Within HSE06 hybrid DFT, Pd2Tb2O7 (Fd-3m, #227) (remark: 4f moments left out) is found to have a net spin moment of 0.00 μ_B/atom.